DFT results

Formula, Symmetry, Functional, Compression modulus [GPa]
BiOF, Pnma, r2SCAN+rVV10, 79